First-principles data

the gas-phase reaction WO2Cl2 + HF → WO2FCl + HCl
functional: ωB97M-V//PBE0-D3(BJ)
remark: not checked against measurements; the barrier from the reactants' complex may be much higher
Δ‡H (one step, 298 K, from separated reactants): 39.8 kJ mol⁻¹
single-step Gibbs energy of the transition state relative to separated reactants at 298 K and 1 bar: 82 kJ mol⁻¹
single-step Gibbs energy of the transition state relative to separated reactants at 500 K and 1 bar: 112 kJ mol⁻¹
single-step Gibbs energy of the transition state relative to separated reactants at 700 K and 1 bar: 142 kJ mol⁻¹

gas-phase abstraction Ru(EtCp)(dmpd) + H → Ru(CH3C(CH2)CHC(CH2)CH2)(EtCp) + H2, dmpd: 2,4-dimethylpentadienyl
functional: ωB97X-D3(BJ)
Δ‡S at 298 K and 1 bar (doublet PES, referenced to separated reactants): -93.5 J/(mol K)
change in zero-point energy on going from the free reactants to the doublet transition state: -6.5 kJ mol⁻¹

alpha-silicon nitride (P31c), potassium interstitial defect
functional: r2SCAN with HSE06 band edges
remark: the carriers may be the host's own; a lower state may be missing; a further charge may be stable
only stable charge state q: 1 e

intermediate in the aqueous oxidation of the Si-H bond of SiH-H on an edge of a ten-atom cage cut from silicon and capped with H, as on a (100) face (a cluster model of silicon) by peracetic acid, 3 further explicit waters, etchant at 1 mol/L, multistep oxidation; at this point: adduct
functional: B3LYP-D4/C-PCM
Si-H bond distance (bond to the leaving group): 1.491 Å
Si–O distance to the incoming group: 2.021 Å
angle θ between the newly formed bond and the bond to the leaving group (LG): 88 °

YNi4Si (Cmmm), r2SCAN-optimized geometry with lattice parameters c < a < b
functional: HSE06 + Boltzmann transport with a constant mean free path
remark: the same calculation in r2SCAN missed its lab check
ordinary low-field Hall coefficient RH for B ∥ a at 295 K (negative for electrons): 0.455 ×10⁻¹⁰ m³/C
weak-field ordinary Hall coefficient at 295 K with the magnetic field along the b axis: 0.474 ×10⁻¹⁰ m³/C
ordinary Hall coefficient R0 in the low-field limit (T = 295 K, H ∥ c, negative for electrons): -1.09 ×10⁻¹⁰ m³/C
ordinary Hall coefficient R0 in the weak-field limit at 295 K, averaged over directions (negative for electron-like carriers): -0.053 ×10⁻¹⁰ m³/C

wurtzite AlN with germanium substituted on 6.25% of cation sites and a compensating cation-vacancy concentration of 2.08% of cation sites, cell and ions relaxed to zero stress, one Al44Ge3N48 SQS cell, single ferroelectric domain
functional: DFT-LDA
remark: not checked against measurements
second-order elastic constant C11: 376 GPa
second-order elastic constant C12: 136 GPa
second-order elastic constant C13: 108 GPa
second-order elastic constant C33: 352 GPa
second-order elastic constant C44: 110 GPa

amorphous SiO2 with 4.1 OH per nm², reaction [C2H3O2]* + Ru(dmbd)(CO)3 → [C2H3O2]Ru(dmbd)(CO)2* + CO (Ru(dmbd)(CO)3 = tricarbonyl(2,3-dimethylbutadiene)ruthenium) at a full inhibitor layer of acetic acid (bound by AcOH + OH* → C2H3O2* + H2O; 3.4 per nm²), less one molecule per cell,, 1.45 nm² cell
functional: r2SCAN+rVV10
remark: not checked against measurements; an unconfirmed saddle; one patch of a glass that a learned potential made; the slab has a lower form
transition-state energy relative to the separated reactants: 0.99 eV
activation barrier from the adsorbed state: 1.72 eV

low-density amorphous InGaZnO4 (5.24 g/cm³), O atom (bonded to 2 In and 1 Ga; to 2 In, 1 Ga and 1 Zn without the defect; 3.10 Å from the defect) at an O vacancy (charge +2; the missing O was bonded to 2 Ga and 1 Zn; nearest metals Zn at 1.7 Å, Ga at 2.6 Å, Ga at 2.8 Å, Ga at 3.6 Å and Ga at 3.7 Å)
functional: r2SCAN meta-GGA
remark: not checked against measurements; a learned potential made the glass; includes a lasting rearrangement of the glass; without the cell's charged background, about 0.2 eV higher per unit of positive charge; with the core hole its sign may differ
initial-state contribution to the O 1s binding energy shift from the average over O atoms in the defect-free film: -0.19 eV
ΔEB(O 1s, initial state) with respect to the same site in the defect-free cell: 0.03 eV

inward transport of atomic fluorine at the Mo3Si (110) facet terminated by silicon, θ_F = 1.5 atoms/nm², lowest surface minimum → lowest subsurface minimum ≤ 2.15 Å deep
functional: rev-vdW-DF2 + harmonic transition-state theory
remark: not checked against measurements; the saddle leads to a state with a displaced host atom
log10 k (k in s⁻¹) at 200 °C: -44.6
log10 k (k in s⁻¹) at 300 °C: -34.6
log10 k (k in s⁻¹) at 400 °C: -27.6

α-titanium, molybdenum–vacancy defect pair (Mo(Ti)–Va(Ti)), lowest-energy state along the hop path
functional: RPBE
remark: a rival form or path lies close; the same calculation in PBEsol missed its lab check
relaxation volume: -9.1 Å3

adsorbed CH3NH2 on Si-terminated tetragonal MoSi2(112)
functional: rev-vdW-DF2
smallest bond length between N of the adsorbate and Si of the surface: 1.99 Å
C–H bond length in the adsorbate: 1.10 Å
C–N bond length in the adsorbate: 1.49 Å
N–H bond length in the adsorbate: 1.03 Å

SiCl2I* → SiCl2* + I* on the Si-terminated TaSi2(10-12) surface
functional: RPBE//rev-vdW-DF2
activation energy from the adsorbed reactant: 0.11 eV

[SiF(OH)3] dissolved in water, tetrahedral geometry, singlet state
functional: B3LYP-D4/C-PCM with no outer waters
r(O–H) for the most positive H: 0.970 Å
zero-point vibrational energy (ZPVE): 117.2 kJ mol⁻¹
number of atoms directly bonded to the silicon atom: 4

bare Ru(0001) surface, reaction Ru(tmm)(CO)3 → C7H5O3Ru* + H* (by C-H scission; Ru(tmm)(CO)3 = tricarbonyl(trimethylenemethane)ruthenium) at a full inhibitor layer of trimethylamine (bound by NMe3 → C3H8N* + ½ H2; 3.2 per nm²), less one molecule per cell,, surface cell area 1.57 nm²
functional: r2SCAN+rVV10
remark: other bonds change too
reacting C-H distance at the transition state: 1.54 Å
reacting H-Ru distance at the transition state: 1.67 Å
reacting C-Ru distance at the transition state: 2.13 Å

nonpolar Pbcn phase of HfO2 with 6.25% of the cations replaced by Gd, 3.12% by Ti and 1.56% of the O atoms removed for charge neutrality, relaxed lattice parameters and positions (zero stress), one Hf29Gd2TiO63 SQS, no configurational averaging
functional: r2SCAN meta-GGA
remark: not checked against measurements
total energy relative to the ferroelectric orthorhombic phase (Pca21): 41.3 meV per formula unit

In-Ga-Zn oxide (amorphous, 2:2:1 metal atomic ratio), O atom (bonded to 1 In, 1 Ga and 2 Zn at 1.84 to 2.27 Å), defect-free, melt-quenched sample 4
functional: r2SCAN with semicore states
remark: such values missed their lab check; a learned potential made the glass
¹⁷O quadrupolar coupling constant C_Q: 2.10 MHz

the reaction Ta(N(CH3)2)3(NH)* → Ta(HN(CH3)2)(N(CH3)2)2N* on N-terminated ε-TaN(10-11)
functional: optB88-vdW//rev-vdW-DF2
remark: this method puts whole depositions too far uphill
reaction energy for separately adsorbed reactants and products: 0.40 eV

gaseous Zn(NEt2)2, name: bis(diethylamido)zinc
functional: PBE0-D3(BJ)//ωB97X-D3(BJ)
remark: not checked against measurements
vertical ionisation energy (VIE): 7.04 eV
adiabatic ionisation energy: 6.85 eV

iridium trifluoride (IrF3) (R-3c)
functional: rev-vdW-DF2
remark: on a k-mesh that can miss the band edges
calculated electronic band gap: 1.14 eV

4H-silicon carbide, carbon-site platinum, 4H, C k site, neutral defect, directionally averaged
functional: PBEsol (partly with r2SCAN force constants) + T-matrix and Boltzmann transport
remark: the same calculation in r2SCAN missed its lab check; rough, as it's largely extrapolated to long waves; from a small supercell, whose images affect the defect strongly
κ_lat(300 K) at a defect concentration of 1×10²¹ cm⁻³: 28.0 W m-1 K-1

gas-phase dissociative electron attachment e⁻ + Ta(OEt)5 → Ta(OEt)4⁻ + OEt
functional: ωB97M-V//ωB97X-D3(BJ)
remark: not checked against measurements; a structure keeps a stray imaginary mode
thermochemical threshold at 0 K: 3.66 eV

gas-phase reaction BMe2(NEt2) → BMe(NEt2) + Me
functional: ωB97M-V//PBE0-D3(BJ)
remark: not checked against measurements
bond dissociation energy at 298 K (as an enthalpy): 437.0 kJ mol⁻¹
Gibbs free energy change of the reaction at 298 K and 1 bar: 386 kJ mol⁻¹
Gibbs free energy change of the reaction at 500 K and 1 bar: 351 kJ mol⁻¹
Gibbs free energy change of the reaction at 700 K and 1 bar: 316 kJ mol⁻¹

TiRuP (P-62m), crystal structure from r2SCAN
functional: HSE06 hybrid DFT
ρ₀λ product along a (constant mean free path approximation): 27.2 ×10⁻¹⁶ Ω m²
ρλ along the c axis at constant λ: 13.5 ×10⁻¹⁶ Ω m²
ρλ (constant λ, from direction-averaged σ): 20.4 ×10⁻¹⁶ Ω m²

Si(100)-(2×1), with one F on each dimer atom, etch step (*Si)2GeF2 + HF(g) → (*Si)GeF3 + *SiH (HF breaking the Ge-Si back bond; once the site has reacted with 1 F2; Ge in place of the reacting Si atom), 1.18 nm² cell
functional: ωB97M-V//r2SCAN+rVV10 with a CCSD(T) cluster correction
remark: r2SCAN+rVV10 missed its lab check on barriers
activation energy from the adsorbed state: 2.19 eV
transition-state energy relative to the separated reactants: 1.85 eV
Ea,rev: 2.07 eV
overall activation energy, taken as the largest climb from any state to a later one: 2.19 eV